Calculated properties

Q: What does DFT-LDA give for the (11-20) surface of delafossite PdCoO2 in R-3m (5.6 Å film)?
A: The density of states within about 0.2 eV of the Fermi energy is 0.665 states/eV per atom.

Task: estimate the PBE+D3(BJ) result for a freestanding sheet of Mo3 S5 Se1 in Cm (2 layers) (remark: doubtful).
Answer: electron affinity χ 3.95 eV

Q: What does PBEsol+D3(BJ) give for the Ag3 Zn1(0001) surface in P6_3/mmc (11.6 Å film) (remark: doubtful)?
A: The density of states within about 0.2 eV of the Fermi energy is 0.364 states/eV per atom.

Q: What does DFT (PBEsol) give for Al1 As1 In1 P1 in Pm?
A: The calculated largest gap near EF is 0.953 eV and the calculated energy separation between the highest filled and lowest empty states is 0.953 eV.

Task: estimate the revPBE result for the (100) surface of TiO2(B) in C2/m (5.8 Å film).
Answer: electron affinity χ 4.37 eV
As measured, TiO2 (rutile, P42/mnm) has an electron affinity of 3.9 eV (approximate).

Task: estimate the DFT (PBEsol) result for Al5 As2 P1 Sb2 in Cm.
Answer: electron effective mass 0.33 m0

Q: What does DFT (PBEsol) give for the Hf2 N3 Ti1(001) surface in Immm (14.0 Å film)?
A: The workfunction is 3.58 eV.

Task: estimate the PET-MAD-S 1.6+D3(BJ) (machine-learned potential) result for Cd substituting for In in InGa3Se3S in P3m1 (1 in 4).
Answer: ΔE_sub 0.69 eV

Task: estimate the DFT-LDA result for Bi3 S2 Sb1 Se3 Te1 in Cm.
Answer: calculated Eg^dir 0.339 eV

Q: What does rev-vdW-DF2 give for a freestanding sheet of δ-GaSe in P6_3mc (1 layer)?
A: The cleavage energy is 0.25 J m⁻².

Q: What does DFT (PBE) give for As1 Br2 P1 Pd2 in P2_1?
A: The average distance d_avg from P to the 4 nearest atoms is 2.355 angstrom and the average distance d_avg from As to the 4 nearest atoms is 2.500 angstrom.

Task: estimate the DFT-LDA result for a V_Ga⁰ center in Ga1 In1 S2 in P-6m2 (32-atom cell).
Answer: calculated largest gap near EF 0.403 eV and calculated energy separation between the highest filled and lowest empty states 0.000 eV